the reactant complex of the gas-phase reaction Si(CH3)3(NHSi(CH3)3) + HOSiH2OSiH2OH → Si(CH3)3(OSiH2OSiH2OH) + Si(CH3)3(NH2) (singlet; path: proton relay through the neighboring OH; second reactant: a molecular model of a pair of neighbouring silanols; surface modeled: silica) was studied in ωB97X-D3(BJ), where its relative entropy at 298 K and 1 bar (vs. separated reactants) equals -199.4 J/(mol K) and its sum of Hirshfeld charges on the atoms of the first reactant equals 0.09 e.

Within r2SCAN, interstitial O next to interstitial O in 4H-SiC (P63mc) (4H polytype, charge 0, Cs symmetry, local vibrational mode: the 4th highest of 4, mainly a stretch of Si-O, in a phonon gap) is found to have a modal KE fraction on the defect O with the smaller d_min(O–C) of 0.27, a fraction of the mode's kinetic energy on a nearby C atom (larger contribution of 2 such atoms) of 0.15, a fraction of the mode's kinetic energy on a nearby C atom (smaller contribution of 2 such atoms) of 0.14, a kinetic energy fraction of the mode localized on a Si neighbor at 1.74 Å from the defect O of 0.13, a kinetic energy fraction of the mode localized on a C neighbor at 1.39 Å from the defect O of 0.03 and a polar angle θ of the displacement relative to c (defect O with the smaller minimum O–C distance) of 38 °.

Within PBEsol on rescaled r²SCAN geometries, a free-standing [100] NW (diameter 0.43 nm) of CuAl2 (I4/mcm) (Al4Cu2 per period, 6 atoms in total) (remark: this method missed its lab check on elements' work functions; partly reconstructed from the ideal cut) is found to have a WF of 4.39 eV.

Within r²SCAN+rVV10, the reaction Si-CH3 + NH3 → Si-NH2 + CH4 of one molecule with one Si-CH3 bond in organosilicate glass (SiCOH) with two methyl groups to three Si (modelled as Si27C18O45H54) (at one 1.84 Å bond picked as typical, with the attacked Si bonded to 3 O and 1 C, and the leaving C to 3 H and 1 Si at angles of 109°, 110° and 113° to the bond, in the product) (remark: the glass is a bond-switching model) is found to have a Bader effective charge of the Si being attacked of 3.24 e and a net Bader charge on the reacting molecule's N of -1.65 e.

Within ωB97M-V/SMD//B3LYP-D4 with 12 explicit outer waters, the binding of C2H5NO2 to [Ge(OH)4] in water to give [Ge(C2H4NO2)(OH)3(H2O)] (ligand, in any protonation state: glycinate) (remark: not checked against measurements, and ωB97M-V/SMD's mean absolute error on binding constants is 1.8 log units) is found to have a log_10 K (25 °C) of 1.1 and a ΔrG° at 25 °C of -6.1 kJ mol⁻¹.

Within r2SCAN, an added zinc atom in sp²-hybridized amorphous BN (defect charge +1, EF at mid-gap, mean over cells (lowest-energy site in each)) (remark: not checked against measurements; the glass is a bond-switching model; the glass settled further in some cells) is found to have an E_sol vs. bulk Zn of 0.96 eV and a solution energy relative to a free Zn atom of -0.51 eV.

an isolated pair of neutral Kr and Re atoms (lowest electronic state found, relative to the separate atoms) was studied in scalar-relativistic CCSD(T) (remark: not checked against measurements; lacks spin-orbit coupling, which matters here), where its interaction energy at a separation of 3 Å equals 0.314 eV, its interaction energy at a separation of 3.25 Å equals 0.145 eV, its interaction energy at a separation of 3.5 Å equals 0.054 eV and its interaction energy at a separation of 3.75 Å equals 0.009 eV.

Within optB88-vdW//rev-vdW-DF2, the dissociation of SiI3OC(CH3)(CHC(CH3)(O))* into SiI2OC(CH3)(CHC(CH3)(O))* and I* on Si-terminated IrSi(011) (lattice parameters b < a < c) (remark: not checked against measurements; a lower, chelated state may have been missed) is found to have a ΔE_rxn (species adsorbed separately) of -1.77 eV.

Within r²SCAN+rVV10, an unsupported (110) nanosheet comprising 8 cationic layers of orthorhombic Pca21-ZrO2 (polar axis: c, adsorbed HCl: 1 per face, cell area: 37 Å²) (remark: not checked against measurements; sensitive to the arrangement of H; the k-mesh can miss a band edge) is found to have an electron affinity E_vac − EC (bulk EC, avg. of both faces) of 3.66 eV.

AlHF* → AlF* + H* on Al/Co-terminated CoAl(110) was studied in harmonic transition-state theory on RPBE//rev-vdW-DF2, where its 300 °C reverse rate constant per site at unit coverages, log10(k/s⁻¹) equals 11.7.

Within r2SCAN, the asymmetric 70.5° tilt grain boundary about [110], (0 0 1)/(-2 2 1) in bcc Mo is found to have a r_max of the interstitial voids (to the nearest nucleus) of 2.11 Å.

Within rev-vdW-DF2//r²SCAN+rVV10, a full inhibitor layer of pyridine (bound by pyridine → pyridine*) on amorphous HfO2 with 6.7 OH per nm² (1.19 nm² cell, 1.7 molecules per nm²) (remark: r2SCAN+rVV10 missed its lab check on layers' densities and losses; one more molecule would fit; one patch of a glass that a learned potential made; this layer may not form) is found to have a mean reaction energy per molecule of -0.97 eV and a ΔE_rxn for re-adsorbing the most weakly bound molecule of -0.76 eV.

gaseous IrI2⁻ (triplet, anion of: iridium diiodide) was studied in ωB97X-D3(BJ), where its zero-point energy equals 0.029 eV.

Within ωB97X-D3(BJ), gaseous SiI(OSiH3)3 is found to have a μ_tot of 0.03 D.

Within RPBE, ZrB2 (P6/mmm) (AlB2-type crystal, [-12-10] shear loading on (10-11), cell otherwise free to relax) is found to have a shear force per unit deformed area at 1.4% shear strain of 3.41 GPa, a shear force per unit deformed area at 3.5% shear strain of 8.48 GPa, a shear force per unit deformed area at 7% shear strain of 16.7 GPa, a shear force per unit deformed area at 10.5% shear strain of 24.1 GPa, a shear force per unit deformed area at 14% shear strain of 30.6 GPa and a shear force per unit deformed area at 17.5% shear strain of 35.8 GPa.

one Cr atom on a free-standing octahedral (1T) SnS2 monolayer missing one S atom from its upper face (adatom arriving from the upper side, at its relaxed position) was studied in r²SCAN+rVV10, where its q_Bader(Cr) equals 1.04 e, its atomic moment of chromium by Hirshfeld analysis equals 2.80 Bohr magnetons, its total spin moment M_tot equals 2 Bohr magnetons, its d_min(Cr–S) equals 2.32 Å and its d_min(Cr–Sn) equals 2.56 Å.

Within r²SCAN-D4//ωB97X-D3(BJ), the gas-phase dissociative ionization e⁻ + Mo(cod) → Mo + cod⁺ + 2 e⁻ (cod: 1,5-cyclooctadiene) (remark: not checked against measurements) is found to have a thermochemical threshold at 0 K of 10.03 eV.

Within r²SCAN+rVV10 in VASP, epitaxial Zr strained to the in-plane lattice of Mg(0001) (remark: this method missed its lab check on wetting) is found to have an Eb per atom at 1 ML vs. free atoms (positive = bound) of 5.16 eV and an energy per atom to bury the first monolayer beneath the top substrate layer of -0.46 eV.

Within PBE0-D3(BJ)//ωB97X-D3(BJ), electron ionization of gaseous Ru(CO)4(OH2) with neutral loss of Ru(CO)4 to leave H2O⁺ and 2 free electrons (remark: not checked against measurements) is found to have a thermochemical threshold at 0 K of 12.68 eV.

An In atom (bonded to 6 O at 2.09 to 2.37 Å) in amorphous indium zinc oxide with an atomic In:Zn ratio of 5:1 (quenched, defect-free, sample ID 2) was studied in r²SCAN with semicore states (remark: such values missed their lab check, which had only other elements; a learned potential made the glass), where its ¹¹⁵In quadrupolar coupling constant C_Q equals -237 MHz.

B4-type AlN with 16.7% of its cation sites occupied by In, columnar dopant ordering along the c axis (free of stress, Al40In8N48 per cell, coherent 180° polarization switching through the hexagonal layered form) was studied in HSE06 on r²SCAN+rVV10 geometries (remark: not checked against measurements), where its barrier height for polarization switching equals 329.3 meV per formula unit.

Within HISS, a Si DB backed by three N atoms near the interface of Si3N4 with the polar faces of GaN (5.1 Å into the amorphous Si3N4 from interface 2, the N face, (000-1), of GaN against Si3N4, Fermi level at the VBM of GaN, against H2 molecules) (remark: one site in one model; not checked against measurements) is found to have a defect formation energy with the hydrogen-passivated site as the starting structure, charge +1 of -0.09 eV, a defect formation energy with the hydrogen-passivated site as the starting structure, charge 0 of 1.83 eV and a defect formation energy with the hydrogen-passivated site as the starting structure, charge -1 of 5.31 eV.

Within r2SCAN, a Zn atom (neighbours O at 1.91, 1.99 and 2.03 Å; H at 1.72 Å; nearest metal Ga at 3.12 Å; 1.72 Å from the defect) at an O vacancy holding one H (charge +1; as H on metal; the missing O was bonded to 1 In and 2 Ga; nearest metals Zn at 2.0 Å, In at 2.3 Å, Ga at 2.7 Å, Ga at 3.1 Å and Ga at 3.4 Å) in amorphous In-Ga-Zn oxide (In:Ga:Zn = 1:4:1) (remark: such values missed their lab check; a learned potential made the glass; includes a lasting rearrangement of the glass; the sign means little, as η is near 1) is found to have a ⁶⁷Zn NQCC (C_Q) of -15.4 MHz and a quadrupole asymmetry parameter η of 0.91.

Within PBE0-D3(BJ)/SMD//B3LYP-D4 with no outer waters, the aqueous conversion of [B(HPO4)(OH)2]⁻ (trigonal planar, singlet, ligand bound by 1 phosphoryl O, protonated at phosphoryl O) to [B(H2PO4)(OH)3]⁻ (tetrahedral, singlet, ligand bound by 1 phosphoryl O, protonated at phosphoryl O ×2) (balanced by liquid water; ligand, in any protonation state: phosphate) (remark: not checked against measurements) is found to have a standard Gibbs energy change at 25 °C of 19.9 kJ mol⁻¹.